Calculated properties

compound; case; theory; remark; ⁷¹Ga NMR quadrupolar coupling parameter C_Q [MHz]
a-InGaZnO4; "Ga atom (bonded to 5 O; to 4 O without the defect; 2.48 Å from the defect) at interstitial H (charge -1; as a hydroxyl; nearest metals Ga at 2.5 Å, Zn at 2.7 Å, In at 3.0 Å, In at 3.2 Å and Zn at 3.6 Å)"; HSE06 on r²SCAN geometries; "such values missed their lab check; a learned potential made the glass; metals trap two of the electrons, and in HSE06 such forms are almost never as stable as charge +1; includes a lasting rearrangement of the glass"; 22.1